MnAgIn$_2$Te$_4$ (space group I-42m, No. 121), Re replacing Mn, on 1 of 4 sublattice sites by r2SCAN => density of states within about 0.4 eV of the Fermi level 0.293 states/eV per atom, spin polarisation near the Fermi level -15.99 %, net spin moment of the cell 14.51 μB, largest spin moment on one atom 4.491 μB
In3Te4 (space group R-3m), Hf substituting for In (site 2 of 2), 1 in 12 by r2SCAN => density of states within about 0.4 eV of the Fermi level 0.254 states/eV per atom
LaPt$_6$Ga$_4$ (space group P-6m2, No. 187), neutral Pt vacancy (11-fold site), 33 atoms per supercell by r2SCAN+SOC => density of states within about 0.4 eV of the Fermi level 0.388 states/eV per atom
SrMg$_2$Zn$_2$In$_2$ (space group R-3m, No. 166) by r2SCAN+SOC => density of states within about 0.4 eV of the Fermi level 0.281 states/eV per atom
FeZrF$_6$ (space group Fm-3m, No. 225), Ti replacing Zr, on 1 of 4 sublattice sites by PBEsol => density of states within about 0.4 eV of the Fermi level 0.495 states/eV per atom, spin polarisation near the Fermi level -99.62 %, net spin moment of the cell 16 μB, largest spin moment on one atom 3.588 μB
D03 Fe$_3$Ga (space group Fm-3m, No. 225), As replacing Fe (next to 4 Fe and 4 Ga), on 1 of 24 sublattice sites by r2SCAN => density of states within about 0.4 eV of the Fermi level 0.659 states/eV per atom, spin polarisation near the Fermi level -52.67 %, largest spin moment on one atom 2.761 μB
L12 Pt3Ag (space group Pm-3m) by MGGAC => density of states within about 0.4 eV of the Fermi level 0.769 states/eV per atom
Cs$_2$MoBr$_6$ (space group Fm-3m, No. 225), Se replacing Br, on 1 of 24 sublattice sites by HSE06 => density of states within about 0.4 eV of the Fermi level 0.007 states/eV per atom, net spin moment of the cell 7 μB, largest spin moment on one atom 1.631 μB
MgNbGa$_2$ (space group P4/mmm, No. 123) by SOGGA => density of states within about 0.4 eV of the Fermi level 0.568 states/eV per atom
KAg3Cl6 (space group Cmmm) by r2SCAN => density of states within about 0.4 eV of the Fermi level 0.363 states/eV per atom
Nb$_4$AuSiC$_2$ (space group P-6m2, No. 187), neutral Si on the C site, 32 atoms per supercell by r2SCAN+SOC => density of states within about 0.4 eV of the Fermi level 0.489 states/eV per atom
TaNb$_6$Ru$_7$ (space group P-1, No. 2) by PBEsol => density of states within about 0.4 eV of the Fermi level 0.570 states/eV per atom
CoNiCu$_2$ (space group P-6m2, No. 187) by LDA+SOC => density of states within about 0.4 eV of the Fermi level 1.121 states/eV per atom, largest spin moment on one atom 1.504 μB, largest orbital moment on one atom, in size 0.063 μB
Sc$_3$Ru$_2$Co (space group C2/m, No. 12), Mo replacing Ru, on 1 of 8 sublattice sites by optB86b-vdW => density of states within about 0.4 eV of the Fermi level 0.736 states/eV per atom
SrMg11Pt (space group P-1), neutral Pt-on-Mg antisite (next to 8 Mg and 2 Pt), 26-atom cell by HISS => density of states within about 0.4 eV of the Fermi level 0.410 states/eV per atom
hexagonal Mn3Ge (space group P63/mmc), Na substituting for Mn, 1 in 18 by r2SCAN+rVV10 => density of states within about 0.4 eV of the Fermi level 0.697 states/eV per atom, spin polarisation near the Fermi level -36.47 %, net spin moment of the cell 61.33 μB, largest spin moment on one atom 3.812 μB
Ti2TaSi5Ge (space group P1) by OFR2 => density of states within about 0.4 eV of the Fermi level 0.315 states/eV per atom
LaPdZn (space group Pnma) by PBEsol => density of states within about 0.4 eV of the Fermi level 0.657 states/eV per atom
GeSi$_3$C (space group R3m, No. 160), Al replacing Si (site 3 of 6), on 1 of 18 sublattice sites by LDA => density of states within about 0.4 eV of the Fermi level 0.132 states/eV per atom
W$_6$IrCo (space group Pm-3, No. 200), neutral Ir on the W site, 32 atoms per supercell by r2SCAN+rVV10 => density of states within about 0.4 eV of the Fermi level 0.836 states/eV per atom, spin polarisation near the Fermi level -7.58 %, net spin moment of the cell 9.788 μB, largest spin moment on one atom 1.717 μB
PdF$_5$ (space group C2/c, No. 15), neutral H at an interstitial site, 36 atoms per supercell by r2SCAN+D3(BJ) => density of states within about 0.4 eV of the Fermi level 0.753 states/eV per atom
Ni (space group Fm-3m, No. 225), substitutional vanadium atom, on 1 of 27 sublattice sites by LDA (remark: doubtful) => density of states within about 0.4 eV of the Fermi level 1.549 states/eV per atom, net spin moment of the cell 11.87 μB
Zr6NbRh5 (space group C2/m), Sc substituting for Zr (next to 2 Nb and 6 Rh), 1 in 12 by HSE06 => density of states within about 0.4 eV of the Fermi level 0.527 states/eV per atom
MgZr$_5$In$_6$ (space group P-1, No. 2) by r2SCAN+SOC => density of states within about 0.4 eV of the Fermi level 0.543 states/eV per atom
HfPdIn (space group P31m, No. 157), Hg replacing In, on 1 of 9 sublattice sites by rev-vdW-DF2 => density of states within about 0.4 eV of the Fermi level 0.491 states/eV per atom
CaPt$_2$O$_4$ (space group P4$_2$/mmc, No. 131), Pb replacing Pt, on 1 of 8 sublattice sites by HSE03 => density of states within about 0.4 eV of the Fermi level 0.505 states/eV per atom
CrAu$_3$ (space group I4/mmm, No. 139), neutral Au vacancy (site 2 of 3), 32 atoms per supercell by r2SCAN => density of states within about 0.4 eV of the Fermi level 0.301 states/eV per atom, net spin moment of the cell 0.000 μB, largest spin moment on one atom 3.980 μB
CaZn11 (space group I41/amd), neutral Zn vacancy (site 3 of 3), 24-atom cell by LDA => density of states within about 0.4 eV of the Fermi level 0.237 states/eV per atom
Ni$_6$SiSb (space group P4/mmm, No. 123), Cu replacing Si, on 1 of 4 sublattice sites by rMS-RPBEl => density of states within about 0.4 eV of the Fermi level 0.750 states/eV per atom
CrRu5Si4 (space group P4/mmm), neutral Ru vacancy (site 2 of 3), 40-atom cell by PBEsol (remark: not the ground state) => density of states within about 0.4 eV of the Fermi level 0.468 states/eV per atom, spin polarisation near the Fermi level 25.72 %, net spin moment of the cell 7.418 μB, largest spin moment on one atom 1.846 μB
Pt$_2$Te$_3$ (space group R-3m, No. 166) by LDA => density of states within about 0.4 eV of the Fermi level 0.313 states/eV per atom
HfTi2VSe8 (space group P2/m) by HSE06+D3(BJ) => density of states within about 0.4 eV of the Fermi level 0.213 states/eV per atom, spin polarisation near the Fermi level 38.93 %, largest spin moment on one atom 1.719 μB